1. PrNiHg (Cmcm), (111) surface, no spin: r2SCAN work function 3.4 eV
2. orthorhombic Ta6Mo5Mn (Immm), (001) facet: r2SCAN work function 4.7 eV
3. tetragonal La2ZnSb4 (P-4m2), (110) facet: r2SCAN+rVV10 work function 4.0 eV
4. tetragonal Ta5Ge3 (I4/mcm), (310) facet: r2SCAN work function 4.5 eV
5. cubic BaInO3 (Pm-3m), (100) facet: r2SCAN work function 4.1 eV
6. Heusler Co2FeSn (Fm-3m), (331) facet: r2SCAN work function 4.3 eV
7. tetragonal NbNi4As2 (P42/mnm), (101) facet, without spin polarization: r2SCAN work function 4.4 eV
8. hexagonal Sc3Ni2Zn3 (P-62m), (20-21) facet, without spin polarization: r2SCAN work function 3.6 eV